Computed values

1. isolated neutral Ti–Sr diatomic system, lowest potential curve found, separated-atom asymptote set to zero: scalar-relativistic MP2 (remark: not checked against measurements) two-body interaction energy at 0.4 Å separation 2771.6 eV, two-body interaction energy at 0.45 Å separation 1964.4 eV, two-body interaction energy at 0.5 Å separation 1441.2 eV, two-body interaction energy at 0.6 Å separation 837.0 eV, two-body interaction energy at 0.7 Å separation 511.4 eV, two-body interaction energy at 0.8 Å separation 318.7 eV
2. non-crystalline SiO2 carrying 4.1 OH per nm² of surface, F atom (in F5W; bonded to W; one of 5 alike) of reacted WF6 (split into F5W (on O) and F (on Si)), at a coverage of 0.69/nm²: r²SCAN ΔSCF on r²SCAN+rVV10 geometries (remark: not checked against measurements; one small patch, and a learned potential made the glass; the surface is metastable, as it has a lower form; other products may be lower) F 1s XPS shift due to initial-state effects, relative to W-bound F in WF6 vapor -0.41 eV